{"formula": "Cr2LaSi2C", "sg": "P4/mmm, no. 123", "xc": "PBEsol+DMFT", "largest paramagnetic-state d-shell local moment at long times [μB]": 0.633, "largest instantaneous d-shell moment m_inst [μB]": 1.991, "quasiparticle mass enhancement": 1.638}